Simulation summary

We ran r²SCAN on a neutral Co-on-Fe antisite in BaFeCoP2 [I-4m2] (25-atom cell) and found that its mean radial displacement of the defect's first coordination shell (positive outward) is 0.025 Å and its largest displacement of a host atom is 0.025 Å.

When Al substituting for Mg in MgRh4Zn2In [P4/mmm] (1 in 4) is calculated with r2SCAN+SOC, the ΔE_sub is -1.63 eV.

When a neutral Pt-on-La antisite in La2NiPtO6 [C2/m] (30-atom cell) is calculated with HSE06 (remark: not the ground state), the mean radial displacement of the defect's first coordination shell (positive outward) is -0.076 Å and the largest displacement of a host atom is 0.258 Å.

When the (100) surface of AlSb [P42/mnm] (11.2 Å film) is calculated with HSE06, the theoretical smallest valence-to-conduction band gap at the same k-point is 0.753 eV. When bulk AlSb (sphalerite, F-43m) is measured, the smallest direct gap is 2.38 eV.

We ran HSE06 on Pb2SnS2Se [P1] and found that its a is 6.003 Å, its lattice constant b is 7.377 Å and its lattice constant c is 8.638 Å.

We ran HSE06 on the (100) surface of FeAsSe [P21/c] (10.7 Å film) (remark: doubtful: it includes the strain energy of another functional's geometry) and found that its surface energy is 1.10 J m-2.

When InNa5O4 [Pmmn] is calculated with HSE06, the volume is 15.3 Å³/atom.

When the Bi_Sb defect in KLi2Sb [R3m] (substituted fraction x = 1/8) is calculated with r²SCAN, the theoretical largest Eg near the Fermi energy is 0.713 eV and the theoretical energy gap between occupied and unoccupied states is 0.713 eV.

When a (110)-oriented FeIrRuSi surface [F-43m] (t_film = 6.2 Å) is calculated with r2SCAN+rVV10, the vacuum work function is 4.90 eV.

When a (100)-oriented Ge2Mn2Zr surface [I4/mmm] (t_film = 5.6 Å) is calculated with HSE06 (remark: doubtful: it includes the strain energy of another functional's geometry), the surface energy is 1.28 J m-2.

When a (010)-oriented slab of FeLiO6Pb2 (thickness: approx. 8 Å, indexing: ordered cell, substitution: Hf for outermost Pb) is calculated with HSE06 (remark: doubtful: the cells may be in different spin or electronic states, so their differences needn't come from the stated change), the net magnetization is 0.20 μB/atom.

When a (100)-oriented Au2PdZn6 surface [C2/m] (t_film = 8.3 Å) is calculated with BLYP, the vacuum work function is 3.96 eV.

When SnGe2Se2Te [Cmc21] is calculated with PET-OMat-S (machine-learned potential), the E_f is -0.22 eV/atom.

When a nanosheet of C2F6O6S2Zn [R-3] (thickness of 2 layers) is calculated with HSE06+D3, the theoretical smallest valence-to-conduction band gap at the same k-point is 8.333 eV and the hole effective mass (harmonic mean over directions) is 2.058 mₑ.

We ran GFN1-xTB (tight binding) on Al6BiGa2P6Sb [Cm] and found that its volume is 23.7 Å³/atom.

When AuMnPd2 [P4/mmm] is calculated with r²SCAN, the near-Fermi-level density of states (DOS, window half-width ≈ 0.4 eV) is 0.418 states/eV per atom, the spin polarisation near the Fermi level is -7.40 %, the isotropic shear modulus μ (Hill approximation) is 58.44 GPa, the aggregate Young's modulus Y (VRH) is 155.9 GPa, the second-order elastic constant C11 is 207.9 GPa and the second-order elastic constant C12 is 114.4 GPa.

When Ca2MgP3Pt7 [I-4m2] is calculated with HSE12, the near-Fermi-level density of states (DOS, window half-width ≈ 0.4 eV) is 0.212 states/eV per atom.

When the V_Au (q = 0) defect (10-fold site) in AgAu5Sb [P4/mmm] (28 atoms per supercell, pure elements as reference) is calculated with PET-OMat-S (machine-learned potential), the formation energy E_f is 0.27 eV.

We ran r²SCAN on AuGeLa [P-6m2] and found that its a is 4.434 Å and its lattice constant c is 4.254 Å.

When the V_Sb (q = 0) defect (next to 1 Ga and 3 In) in GaIn3PSb3 [R3m] (32 atoms per supercell, pure elements as reference) is calculated with HSE06 (remark: doubtful: it includes the strain energy of another functional's geometry), the formation energy E_f is 2.35 eV.

When Pb substituting for Cu in CuO [P42/mmc] (12.5% Pb) is calculated with PBEsol+DMFT, the largest paramagnetic-state d-shell local moment at long times is 0.717 Bohr magnetons and the maximum equal-time d-shell moment is 0.936 Bohr magnetons.

When the Zn_Ti (q = 0) defect in Ir2Ti3Zn3 [P-62m] (24 atoms per supercell, pure elements as reference) is calculated with r2SCAN+SOC (remark: doubtful: it includes the strain energy of another functional's geometry), the formation energy E_f is 1.25 eV.

When a neutral Ti-on-Pd antisite in Ti2PdCu2 [P4/nmm] (40-atom cell) is calculated with GAM, the near-Fermi-level density of states (DOS, window half-width ≈ 0.4 eV) is 0.777 states/eV per atom.

We ran PET-OMat-S (machine-learned potential) on a neutral Al vacancy (site 1 of 2) in V12Al3Sn [Pmmm] (32-atom cell, from the pure elements) and found that its formation energy E_f is 3.14 eV.

When the Vac_Sc (q = 0) defect in O4ScVZn [Imma] (cell size N_atoms = 28) is calculated with BEEF-vdW, the near-Fermi-level density of states (DOS, window half-width ≈ 0.4 eV) is 0.277 states/eV per atom, the spin polarisation near the Fermi level is 98.43 %, the total spin magnetic moment of the cell is 5 Bohr magnetons and the maximum spin magnetic moment on a single atom is 1.192 Bohr magnetons.

When the Cd_Sn defect in kesterite copper zinc tin sulfide (substituted fraction x = 1/4) is calculated with r²SCAN, the theoretical largest Eg near the Fermi energy is 0.528 eV and the theoretical energy gap between occupied and unoccupied states is 0.000 eV.

We ran HSE12s on a (10-10)-oriented Cu2Pt surface [P-3m1] (t_film = 11.6 Å) and found that its theoretical band gap is 0.00 eV.

When the Si_C defect in AlCTi3 [Cmcm] (substituted fraction x = 1/6) is calculated with GGA-PBEsol, the ΔE_sub is 2.42 eV.

We ran PET-OMAD-S (machine-learned potential) on the In_Cd defect (site 1 of 3) in Cd3HgS6Zn2 [P3m1] (substituted fraction x = 1/12) and found that its ΔE_sub is 0.29 eV.

When the (100) surface of Co2N [Pnnm] (4.2 Å film) is calculated with WC (remark: doubtful: the average over energy may be far from the value at the Fermi level itself, and can even change the other way), the near-Fermi-level density of states (DOS, window half-width ≈ 0.2 eV) is 1.223 states/eV per atom.

When the Au_Ag defect in AgBHg2Se4 [I-4] (substituted fraction x = 1/4) is calculated with HSE06 (remark: doubtful: it includes the strain energy of another functional's geometry), the ΔE_sub is 0.60 eV.

When the (110) surface of MoPt2 [Immm] (11.3 Å film) is calculated with PET-OMat-S (machine-learned potential), the surface energy is 1.94 J m-2.